DFT results

Crystal	Method	Height of Pd above the clean surface's top atoms [Å]	Displacement of Pd from the lattice site [Å]	Distance from Pd to the nearest Mo [Å]	Bader charge of Pd [e]	Largest displacement of a host atom [Å]
Pd substituting for one Mo atom in the first layer of the Mo(100) surface	rev-vdW-DF2	0.04	0.22	2.71	-0.69	0.25